DFT results

Within r2SCAN, Zr4Ta2SiC4 [C2/m] is found to have a theoretical bandgap energy of 0.00 eV.